At the GGA-PBEsol level, Fe$_3$N$_4$ (space group Fd-3m, No. 227) (remark: doubtful) shows an enthalpy of formation of 0.09 eV/atom.
At the EAM (force field) level, Fe (space group I4/mmm, No. 139) (uniaxial [001] strain of -1.2%) (remark: doubtful) shows an energy difference ΔE with respect to the unstrained lattice of 0.258 meV/atom and an applied uniaxial stress (σ > 0 for tension) of -0.560 GPa.
According to GGA-PBEsol, Ga$_5$InN$_6$ (space group Cm, No. 8) has an avg. NN distance at the In site (4 neighbors) of 2.109 angstrom.
At the HSE level, ScAl$_5$N$_6$ (space group C2/m, No. 12) (uniaxial [010] strain of -2%) shows a calculated min. direct gap of 4.797 eV.
At the GGA-PBEsol level, M'-YTaO$_4$ shows an electron band mass of 1.68 m0.
According to r²SCAN, AgCu2In (space group F-43m) (at 6 GPa) has a density of states within about 0.2 eV of the Fermi energy of 0.249 states/eV per atom and a mean carrier speed at the Fermi energy of 13.59 10⁵ m/s.
At the GGA-PBEsol level, a sheet of HfSe2 (+2.4% uniaxial strain in its plane, at right angles to a shortest lattice vector, other dimensions held) (remark: without LO-TO splitting) shows a highest Γ-point phonon frequency of 221 1/cm.
At the GW (G0W0 from PBE) level, Mg$_3$ZnO$_4$ (space group Pm-3m, No. 221) shows a calculated bandgap of 4.22 eV.
According to PET-OMat-S (machine-learned potential), Ag$_6$ZnSi (space group Pmm2, No. 25) (biaxial ε$_∥$ = +1.5%, (001) plane) has an energy difference ΔE with respect to the unstrained lattice of 2.331 meV/atom and a mean in-plane stress σ$_∥$ (positive = tensile) of 1.383 GPa.
According to GGA-PBE, a free-standing 2D crystal of HfZrS$_2$Se$_2$ (both in-plane lattice constants changed by -0.75%) has an EA of 5.20 eV.
At the GGA-PBEsol level, GaAl$_2$N$_3$ (space group P3m1, No. 156) (uniaxial [0001] strain of +1%) (remark: without LO-TO splitting) shows a highest Γ-point phonon frequency of 762 1/cm.
According to SevenNet-l3i5 (machine-learned potential), NiGe (space group F-43m) has a ΔE (vs. Pnma phase) of 564.7 meV/atom.